First-principles data

Within MACE-MPA-0 (machine-learned potential), VIrCo [P63/mmc] ((0001) plane strained biaxially by +1.5%) is found to have a lowest zone-center optical phonon frequency (negative if imaginary) of 77.55 cm-1. InGa3P2As2 [P3m1] (at 4 GPa) was studied in hybrid DFT (HSE06), where its lattice parameter a equals 3.939 angstrom, its unit-cell edge length c equals 13.02 angstrom, its density equals 5.084 g/cm^3, its nearest-neighbor distance averaged over all atoms equals 2.385 angstrom, its minimum first-shell coordination distance d_min of In equals 2.465 angstrom and its d_max from In to its first coordination shell equals 2.590 angstrom. Within PET-OMAD-S (machine-learned potential), AuZn [P-6m2] is found to have a lowest zone-center optical phonon frequency (negative if imaginary) of 144.7 cm-1. Within DFT (PBEsol), MnBi2 [Pnnm] (remark: not the ground state) is found to have a v_L (polycrystal) of 2.584 km s⁻¹, a v_t (polycrystal) of 1.587 km s⁻¹ and a Debye temperature (elastic) of 178.8 K. Within r2SCAN+D3(BJ), Mg3NbSbO8 [R3m] is found to have a maximum phonon frequency at Γ (simulation cell) of 869.2 cm-1 and an alloy formation enthalpy from the R-3m parent compounds Mg3Sb2O8 and Mg3Nb2O8 of -0.756 meV atom⁻¹. K2LiScI2Br4 [I4/m] was studied in DFT (PBEsol) (remark: without LO-TO splitting), where its highest optical phonon frequency at Γ equals 258 cm-1. Within DFT (LDA), HfNbMo2 [Pm] (on the lattice of TiNbMo2) is found to have an electronic density of states near the Fermi level (within about 0.2 eV) of 0.879 states/eV per atom and an average electron speed at the Fermi level of 4.918 10⁵ m/s. Within PBEsol+SOC, Zr2MoAu [Fm-3m] is found to have a ΔH_f of -0.3 eV per atom.